In the lab, unstrained GaSe (γ, R3m) shows a highest zone-centre phonon of 307.4 cm⁻¹ (single crystal, 298 K, A1 mode, Raman scattering).
Task: estimate the r²SCAN+D3(BJ) result for 3R-GaSe (uniaxial strain ∥ [112̄0]: +0.8%) (remark: without LO-TO splitting).
Answer: maximum zone-center phonon frequency (no LO-TO splitting) 309 cm^-1

Task: estimate the WC result for Sc₃PtZn₂ in P3̄m1, trigonal.
Answer: density of states within about 0.2 eV of the Fermi energy 0.696 states/eV per atom